First-principles data

Calculations on SiH₂CH₃ adsorbed on the PF₃-precovered Si-terminated Mo₃Si(110) surface (3.7 PF₃/nm²) (slab area 1.35 × 10⁻¹⁴ cm² per cell) with optB88-vdW//rev-vdW-DF2 (remark: the same calculation in rev-vdW-DF2 missed its lab check on clean surfaces; the layer rearranges into a higher form than its reference, and a lower one may exist) yield a formation energy taking CH₄(g), SiH₄(g) and H₂(g) as reference states of -0.52 eV and a change in adsorption energy relative to the clean surface (positive = weaker binding) of 0.38 eV.
Calculations on the Al(CH₃)BrCl* → Al(CH₃)Cl* + Br* step on Al-terminated D0₂₃-ZrAl₃(110) with optB88-vdW//rev-vdW-DF2 (remark: the same calculation in rev-vdW-DF2 missed its lab check) yield an energy barrier for the surface reaction from the adsorbed initial state of 0.06 eV and a transition-state energy relative to the gas-phase reactant of -1.91 eV.
Calculations on the gas-phase abstraction Ga(CH3)3 + NH2 → Ga(CH2)(CH3)2 + NH3 with PBE0-D3(BJ)//ωB97X-D3(BJ) yield an enthalpy of reaction at 298 K of -31.5 kJ/mol.
Calculations on a Ga atom (neighbours O at 1.81, 1.83 and 1.94 Å; H at 1.61 Å; nearest metal Ga at 3.05 Å; 1.61 Å from the defect) at an O vacancy holding two H (charge 0; as two H on metals; the missing O was bonded to 1 Ga and 2 Zn; nearest metals Ga at 1.8 Å, Zn at 2.0 Å, Zn at 2.1 Å, Zn at 2.8 Å and Zn at 3.7 Å) in a-Ga-Zn-O (cation ratio Ga:Zn = 1:1) with HSE06 ΔSCF on r2SCAN geometries (remark: not checked against measurements; a learned potential made the glass) yield an EB(Ga 2p) − ⟨EB(Ga 2p, defect-free film)⟩ of 0.33 eV.